DFT (r2SCAN) predicts that HgCdSeTe in R3m has a frequency of the lowest Γ-point optical mode (negative values denote imaginary frequencies) of 22.10 cm⁻¹. HSE06+D3 gives CSe2 in Pnma a frequency of the lowest Γ-point optical mode (negative values denote imaginary frequencies) of 16.05 cm⁻¹. Tersoff (force field) predicts that ordered Ge0.75Si0.25 in P2_1/m has a frequency of the lowest Γ-point optical mode (negative values denote imaginary frequencies) of 108.0 cm⁻¹. EAM (force field) predicts that Co3Pd in P-6m2 has a frequency of the lowest Γ-point optical mode (negative values denote imaginary frequencies) of 77.44 cm⁻¹. DFT (PBEsol) gives HgGaSbTe in R3m a frequency of the lowest Γ-point optical mode (negative values denote imaginary frequencies) of 26.87 cm⁻¹. DFT (LDA) gives S in P3221 (remark: doubtful: it relaxed to a cell whose proportions differ from the given one's by over 8%) a frequency of the lowest Γ-point optical mode (negative values denote imaginary frequencies) of 177.1 cm⁻¹. MACE-MPA-0 (machine-learned potential) gives TiAg5 in P4/mmm a frequency of the lowest Γ-point optical mode (negative values denote imaginary frequencies) of 51.80 cm⁻¹. DFT (PBEsol) gives Fe2InN in P6_3/mmc a frequency of the lowest Γ-point optical mode (negative values denote imaginary frequencies) of 67.35 cm⁻¹. SevenNet-l3i5 (machine-learned potential) predicts that FeCo4Pt6Cu in Pmm2 has a frequency of the lowest Γ-point optical mode (negative values denote imaginary frequencies) of -27.48 cm⁻¹. PET-MAD-S 1.6+D3(BJ) (machine-learned potential) predicts that CsNa2TaSe4 in I-42m has a frequency of the lowest Γ-point optical mode (negative values denote imaginary frequencies) of 37.64 cm⁻¹. PET-OMat-S (machine-learned potential) predicts that SnCd5S3TeSe2 in Cm has a frequency of the lowest Γ-point optical mode (negative values denote imaginary frequencies) of -56.29 cm⁻¹. SevenNet-0 (machine-learned potential) predicts that PbMg2SeTe2 in P3m1 has a frequency of the lowest Γ-point optical mode (negative values denote imaginary frequencies) of 22.08 cm⁻¹. PET-OMat-S (machine-learned potential) gives ScTi2InN in P4/mmm a frequency of the lowest Γ-point optical mode (negative values denote imaginary frequencies) of 139.0 cm⁻¹. DFT (PBEsol) predicts that Co4Au5In in P4/mmm has a frequency of the lowest Γ-point optical mode (negative values denote imaginary frequencies) of 33.33 cm⁻¹. DFT (PBEsol) predicts that Cu4Al5 in P-1 has a frequency of the lowest Γ-point optical mode (negative values denote imaginary frequencies) of 95.37 cm⁻¹. hybrid DFT (HSE06) gives CaCdGa3 in I-4m2 a frequency of the lowest Γ-point optical mode (negative values denote imaginary frequencies) of 61.08 cm⁻¹.